Computed values

Crystal  System  Functional  Remark  ²⁹Si isotropic hyperfine coupling constant [MHz]  ²⁹Si anisotropic HFCC A_aniso (A∥ = A_iso + 2A_aniso) [MHz]
4H-SiC  vanadium at the silicon position complexed with a carbon self-interstitial, 4H polytype, charge 0, spin 1/2, on the quasi-cubic site of Si, about Cs symmetry, nucleus: Si with 4 C at 1.86 to 1.90 Å, 3.11 Å from the atom with the most spin, mean of 2 alike  r²SCAN on HSE06 geometries  the isotropic part lacks core polarization  -27.8  -1.48